| compound | space group | method | remark | E_form [eV/atom] |
|---|---|---|---|---|
| AgScTe2 | I-42d | SCAN | doubtful: it includes the strain energy of another functional's geometry | -0.74 |
| LiVPO5 | C2/m, no. 12 | DFT (PBEsol) | - | -2.36 |
| Cs2TlBr3 | Immm, no. 71 | PET-OMat-S (machine-learned potential) | - | -1.60 |
| BeZnHgSe3 | Cm, no. 8 | TM | doubtful: it includes the strain energy of another functional's geometry | -0.48 |